Computed values

Crystal  Space group  Theory  Remark  Enthalpy of mixing ΔH_mix with respect to pure I4/mmm indium and I4/mmm aluminum [meV atom⁻¹]
Al3In  I4/mmm  GGA-PBE  doubtful: it includes the strain energy of another functional's geometry  157.1